Computed values

According to PBEsol, the point defect Br_{O} (4-fold site) in orthorhombic SnCd2O4 (1 in 16) has a substitutional energy of 2.93 eV. According to PBEsol, Ni substituting for Ir in ZrIrRhIn (space group I-4m2) (1 in 8) has a substitutional energy of 0.70 eV.